DFT results

## LaNiCu2(001) in P-1, #2, 6.0 Å film
r2SCAN+rVV10 results
surface energy γ: 1.5 J/m²

## Mg2NiCu(110) in Fm-3m, #225, 6.5 Å film
EAM (force field) results
surface energy γ: 0.8 J/m²